DFT results

crystal; case; method; remark; result
vacuum-separated ZrO2 (001) slab containing 8 cation layers and constructed from the monoclinic structure (space group P21/c); per face and per 27 Å² cell: 2 O exchanged, each for 2 F; r2SCAN on r2SCAN+rVV10 geometries; not checked against measurements; "specific surface energy (mean of both faces, relative to the crystal and free HF and H2O at 0 K) -1.10 J/m2; formation energy relative to bulk monoclinic P21/c and gas-phase HF and H2O at 0 K -229.9 meV per cation; E_sub per substitution of 2 F for one O on the pristine slab, using HF and producing H2O (negative when energetically favoured) -2.246 eV; absolute vacuum-level difference between the two surfaces 0.00 eV"
freestanding (100)-oriented nonpolar Pbcn Hf0.5Zr0.5O2 thin film with a thickness of 6 cation layers; bare slab biaxially strained by -1.5%, Hf and Zr on alternating cation planes, indices based on a 4.9 × 5.7 × 5.2 Å unit cell; LDA on r2SCAN+rVV10 geometries; "not checked against measurements; it may have no barrier to the lower form; only metastable"; "specific surface energy (mean of both faces, relative to the equally strained crystal) 2.15 J/m2; total energy referenced to the zero-strain bulk monoclinic phase (space group P21/c) 834.1 meV per cation; absolute vacuum-level difference between the two surfaces 0.40 eV"
vacuum-separated HfO2 (001) slab containing 8 cation layers and constructed from the monoclinic structure (space group P21/c); bare surfaces; r2SCAN+rVV10; not checked against measurements; "specific surface energy (mean of both faces) 2.04 J/m2; energy measured from that of the bulk P21/c monoclinic structure 419.4 meV per cation; absolute vacuum-level difference between the two surfaces 0.01 eV"
6-cation-layer unsupported (001) slab of anatase TiO2 (space group I41/amd); 2×2 in-plane cell, uptake of 3 NH3 per face per 57 Å²; LDA on r2SCAN+rVV10 geometries; not checked against measurements; "specific surface energy (mean of both faces, relative to the crystal and free NH3 at 0 K) 0.30 J/m2; total-energy change on adsorption per NH3 added to the pristine slab (negative if stabilizing) -1.217 eV"